{"compound": "InAl4SbAs4", "space_group": "R3m", "method": "PBEsol", "m_e* [m_e]": 0.08}
{"compound": "BNbO4", "space_group": "I-4", "method": "SCAN", "m_e* [m_e]": 2.63}